Simulation summary

| formula | space group | system | functional | remark | result |
|---|---|---|---|---|---|
| HfZrO4 | Pc | Ta dopant on a Hf site paired with a Ga dopant on a Hf site, polar orthorhombic phase, Hf and Zr in alternate (001) planes, charge -1, spin 1/2, about C1 symmetry | PBEsol on HSE06 geometries | - | net spin magnetization summed over all Ga sites 0.00 electrons; net spin magnetization summed over all Hf sites 0.03 electrons; net spin magnetization summed over all O sites 0.25 electrons; net spin magnetization summed over all Ta sites 0.54 electrons; net spin magnetization summed over all Zr sites 0.17 electrons |
| non-crystalline In–Ga–Zn oxide with [In]:[Ga]:[Zn] = 2:1:1 | - | In atom (bonded to 4 O and 1 H; to 6 O without the defect; 1.94 Å from the defect) at an O vacancy with one H 2.2 Å away (charge -1; as H on metal; the missing O was bonded to 1 In and 2 Ga; the metals nearest to the vacant site are Ga at 1.0 Å, Ga at 1.8 Å, In at 2.7 Å, In at 3.0 Å and Zn at 3.4 Å) | LAK on r2SCAN geometries | such values missed their lab check, which had only other elements; a learned potential made the glass; metals trap two of the electrons, and in HSE06 such forms are almost never as stable as charge +1; the sign means little, as η is near 1 | C_Q (e²qQ/h) of ¹¹⁵In -202 MHz |
| reaction Rh(MeCp)* + O* → Rh* + cyclo[C(CH3)(O)CHCHCHCH]* on Rh(100) | - | - | harmonic transition-state theory on r2SCAN+rVV10//rev-vdW-DF2 | the same calculation in rev-vdW-DF2 missed its lab check on barriers; the saddle is only one stage's, and another may be higher; DFT didn't follow the whole path | 300 °C reverse rate constant per site at unit coverages, log10(k/s⁻¹) 1.9 |
| zinc-blende GaAs | F-43m | Ga on As's site next to S on As's site, charge -1, Cs symmetry | RPBE at r2SCAN's lattice | - | ⟨d(S–Ga)⟩ (defect S, 3 neighbors, 64-site cell, 1 k-point) 2.455 Å |
| gas-phase reaction HfCp2Cl2 + cyclo[OSiH2OSiH2] → Hf(OSiH2OSiH2(cyclo[CHCHCHCHCH]))CpCl2 | - | second reactant: a molecular model of a siloxane ring of two Si; surface modeled: silica | transition-state theory with Eckart tunneling on r2SCAN-D4//ωB97X-D3(BJ) | not checked against measurements | log10 k at 100 °C (high-pressure limit, k in cm³ molecule⁻¹ s⁻¹) -22.6; log10 k at 200 °C (high-pressure limit, k in cm³ molecule⁻¹ s⁻¹) -21.1; log10 k at 300 °C (high-pressure limit, k in cm³ molecule⁻¹ s⁻¹) -20.0; log10 k at 400 °C (high-pressure limit, k in cm³ molecule⁻¹ s⁻¹) -19.2 |
| wurtzite GaN | P63mc | Mn on Ga's site next to a vacancy of N, net spin 5 μB at charge 0 and 4 μB at charge -1 | HISS | this method missed its lab check | (0/−) charge transition level above the VBM 3.63 eV; (0/−) charge transition level below the CBM 0.43 eV |
| amorphous ZrF4 | - | reaction Zr* + 4 F* + HBr(g) → Zr vacancy + ZrF3Br(g) + HF(g) at a top Zr atom (originally bonded to 6 F), 1.39 nm² cell | ωB97M-V//r2SCAN+rVV10 | r2SCAN+rVV10 missed its lab check on which materials etch; one site of one small amorphous model | total reaction energy per atom removed 3.19 eV |
| HfO2, o-phase, Pbca, antipolar | - | clamped to the polar phase's (101) plane at +3% biaxial strain, in its own lowest orientation | PBEsol | not checked against measurements | computed band gap 4.12 eV |